Computed values

rutile O2Sn, molybdenum replacing tin (Mo_Sn), charge +1, spin 1/2, about D2h symmetry, nucleus: Sn with 6 O at 2.06 to 2.11 Å, 3.73 Å from the atom with the most spin, mean of 4 alike / HSE06 hybrid DFT (remark: the isotropic part lacks core polarization) / isotropic component of the tin-119 hyperfine tensor -135 MHz / A_dip(¹¹⁹Sn) (A∥ = A_iso + 2A_dip) -5.09 MHz